Calculated properties

orthorhombic Pd2 W1 [Immm]; DFT-r2SCAN (remark: doubtful); electron-phonon coupling parameter 0.437; electron mean free path at room temperature 7.228 nm
orthorhombic Ir3 Mo2 Pt1 W2 [Cmm2]; DFT-r2SCAN; electron-phonon coupling parameter 0.347; electron mean free path at room temperature 9.438 nm
orthorhombic N4 Nb2 Ta1 Zr1 [Pmm2]; DFT-r2SCAN; electron-phonon coupling parameter 0.436; electron mean free path at room temperature 4.971 nm
tetragonal Ir1 O2 [P4_2/mnm], uniaxial [110] strain of -1%; DFT-PBEsol; electron-phonon coupling parameter 0.153; electron mean free path at room temperature 16.82 nm